{"compound": "BiCaS2F", "space_group": "P4/nmm", "method": "PBE+D3(BJ)", "unit-cell parameter a [Å]": 3.923, "c-axis lattice parameter [Å]": 13.72, "calculated density [g/cm³]": 5.224, "mean NN distance [Å]": 2.510, "mean interlayer spacing ⟨d⟩ [Å]": 13.72}